According to rev-vdW-DF2, the fragmentation of adsorbed Nb(CH$_2$)(CH$_3$)$_2$Cl$_2$ into Nb(CH$_3$)$_2$Cl$_2$ and CH$_2$ adspecies on Si-terminated NbSi$_2$(10$\bar{1}$2) (remark: the barrier may be far too high, as the path may not begin at the reactant's lowest pose) has a breaking Nb-C bond distance at the TS of 3.78 Å, an abs(ν$_{imag}$) at the TS, rigid slab of 89 cm-1, a transition-state net Bader charge of the adsorbate of -1.70 e and a ZPE correction to E$_a$,fwd of 0.00 eV.